{"compound": "TaIrRhAl", "space_group": "I-4m2", "method": "r2SCAN+SOC", "DOS within ~0.2 eV of EF [states/eV per atom]": 0.248, "⟨vF⟩ [10⁵ m/s]": 3.849}
{"compound": "AuSn", "space_group": "P6/mmm", "system": "on the lattice of CuSn", "method": "HSE03", "remark": "doubtful", "DOS within ~0.2 eV of EF [states/eV per atom]": 0.313}